Calculated properties

B2PrRu3 [P6/mmm] (-2% biaxial strain in the (0001) plane) was studied in PBEsol, where its net magnetization equals 0.02 μB per atom.

BiCrKO3 [Imm2] was studied in HSE06, where its net magnetization equals 0.58 μB per atom.

Within PBE, AlCr2CuTe6 [R3] is found to have a net magnetization of 0.51 μB per atom.

CCrNTi [R3m] (-2% biaxial strain in the (0001) plane) was studied in PBEsol (remark: doubtful), where its net magnetization equals 0.21 μB per atom.